First-principles data

* Ge2VF8 (No. 12), neutral F vacancy (Vac_F) (next to 1 Ge), 33-site supercell: r2SCAN+D3(BJ) net spin moment of the cell 4 μB, largest spin moment on one atom 1.241 μB
* Sr3V2O8 (R-3m), Nb substituting for Sr (10-fold site), 1 in 6: DFT-r2SCAN net spin moment of the cell 3 μB, largest spin moment on one atom 1.290 μB
* geikielite (MgTiO3) (R-3), Ga substituting for Mg, 1 in 8: DFT-PBEsol net spin moment of the cell 0.985 μB, largest spin moment on one atom 0.097 μB
* UMoB4 (No. 65), Ta on the U site (TaU), site fraction 1/4: DFT-PBEsol (remark: doubtful) net spin moment of the cell 0.000 μB
* germanium diselenide (No. 122), Mn on the Ge site (MnGe), site fraction 1/16: BEEF-vdW net spin moment of the cell 2.998 μB, largest spin moment on one atom 3.144 μB
* SrSc2TiO6 (No. 31), K on the Sr site (KSr), site fraction 1/4: DFT-r2SCAN net spin moment of the cell 1 μB, largest spin moment on one atom 0.645 μB
* double perovskite Sr2AlTaO6 (Fm-3m), Te substituting for Ta, 1 in 4: MS1 net spin moment of the cell 0.999 μB, largest spin moment on one atom 0.243 μB
* CaRuO4 (No. 141), neutral Ca self-interstitial (Ca_i), 48-site supercell: DFT (LDA) net spin moment of the cell 0.001 μB, largest spin moment on one atom 0.907 μB
* Rb3PtH5 (No. 127), neutral Rb vacancy (VRb) (8-fold site), 36-site supercell: r2SCAN+D3(BJ)-ATM net spin moment of the cell 1 μB, largest spin moment on one atom 0.267 μB
* Mg3Cd3STe5 (No. 156), neutral Cd vacancy (VCd) (next to 3 S and 1 Te), 48-site supercell: DFT-PBEsol (remark: doubtful: the moment doesn't fit the electron count, so bands are partly filled on this k-mesh) net spin moment of the cell 0.600 μB, largest spin moment on one atom 0.101 μB
* potassium metatitanate (No. 63), Sr on the K site (SrK), site fraction 1/12: DFT-PBEsol net spin moment of the cell 1 μB, largest spin moment on one atom 0.190 μB
* Cd6SeTe5 (No. 156), neutral Cd vacancy (VCd) (site 2 of 6), 36-site supercell: MS1 (remark: doubtful: the moment doesn't fit the electron count, so bands are partly filled on this k-mesh) net spin moment of the cell 0.993 μB, largest spin moment on one atom 0.158 μB
* Ca2NbN3 (No. 36), C on the N site (CN) (5-fold site), 16.7% C substitution: mTASK net spin moment of the cell 1 μB, largest spin moment on one atom 0.379 μB
* Cs4SSe (R-3m), N substituting for S, 1 in 4: MS-B86bl net spin moment of the cell 1.002 μB, largest spin moment on one atom 0.605 μB
* SrSm2Al2O7 (No. 139), N on the O site (NO) (site 3 of 3), 14.3% N substitution: LDA+U net spin moment of the cell 11 μB, largest spin moment on one atom 4.983 μB
* YCoF5 (C2/c), neutral Co-on-Y antisite, 28-atom cell: DFT-r2SCAN net spin moment of the cell 16 μB, largest spin moment on one atom 2.890 μB
* cubic indium(III) nitride, Nb on the In site (NbIn), site fraction 1/16: LDA+U (remark: doubtful: the moment doesn't fit the electron count, so bands are partly filled on this k-mesh) net spin moment of the cell 0.571 μB, largest spin moment on one atom 0.033 μB
* NaLa2TlTe4 (No. 10), Cd on the Tl site (CdTl), site fraction 1/4: mBEEF (remark: doubtful) net spin moment of the cell 0.999 μB
* HBiSe2O6, neutral Se vacancy (site 1 of 2) in a sheet, 30-atom cell: MS1 net spin moment of the cell 2 μB, largest spin moment on one atom 0.823 μB
* Rb2P3 (No. 69), neutral P vacancy (VP) (site 2 of 2), 30-site supercell: DFT (LDA) net spin moment of the cell 1 μB, largest spin moment on one atom 0.338 μB
* TiMn2S6, neutral Mn vacancy (VMn) in a sheet, 27-site supercell: HISS net spin moment of the cell 15 μB, largest spin moment on one atom 3.734 μB
* Cs6OTe2 (No. 147), I on the Te site (ITe), site fraction 1/6: SCAN (remark: doubtful: the moment doesn't fit the electron count, so bands are partly filled on this k-mesh) net spin moment of the cell 0.750 μB, largest spin moment on one atom 0.007 μB
* BaNiO2 (No. 63), Si on the Ni site (SiNi), site fraction 1/8: DFT-PBEsol net spin moment of the cell 2 μB, largest spin moment on one atom 0.795 μB
* rocksalt lead(II) telluride, Mn on the Pb site (MnPb), site fraction 1/16: optB88-vdW+U net spin moment of the cell 5.004 μB, largest spin moment on one atom 4.567 μB
* Cu4In3AlO8 (No. 164), neutral In vacancy (VIn) (site 2 of 2), 48-site supercell: rev-vdW-DF2 net spin moment of the cell 3 μB, largest spin moment on one atom 0.230 μB
* Ag2InGaSe2Te2 (No. 5), Bi on the Se site (BiSe), site fraction 1/8: DFT-PBEsol net spin moment of the cell 0.967 μB, largest spin moment on one atom 0.187 μB
* hexagonal gallium(III) phosphide, Ni on the Ga site (NiGa), site fraction 1/18: HSEsol (remark: doubtful) net spin moment of the cell 3 μB, largest spin moment on one atom 1.220 μB
* Ga2Al4P3As3 (No. 156), Hg on the Al site (HgAl) (site 4 of 4), site fraction 1/16: PBEsol+D3 (remark: doubtful: the moment doesn't fit the electron count, so bands are partly filled on this k-mesh) net spin moment of the cell 0.556 μB, largest spin moment on one atom 0.045 μB
* Ga4Al4Se7S (P3m1), neutral Ga vacancy (site 1 of 4), 48-atom cell: r2SCAN+D3(BJ)-ATM (remark: doubtful: the moment doesn't fit the electron count, so bands are partly filled on this k-mesh) net spin moment of the cell 0.625 μB, largest spin moment on one atom 0.043 μB
* lutetium trifluoride (No. 221), Ca on the Lu site (CaLu), site fraction 1/8: DFT-PBEsol net spin moment of the cell 0.959 μB, largest spin moment on one atom 0.106 μB
* monoclinic aluminium niobate, Ta on the Al site (TaAl), site fraction 1/6: vdW-DF-C09 net spin moment of the cell 1.995 μB, largest spin moment on one atom 0.543 μB
* spinel nickel germanate, Si on the Ni site (SiNi), site fraction 1/8: r2SCAN+rVV10 net spin moment of the cell 14 μB, largest spin moment on one atom 1.663 μB